Computed values

At the HSE level, the (101) surface of VWGe4 (P4/mmm) (9.1 Å film) shows a WF of 4.86 eV.
At the GGA-PBEsol level, the (100) surface of tetragonal YNi2Sb2 (#129) (4.4 Å slab) shows a WF of 4.32 eV.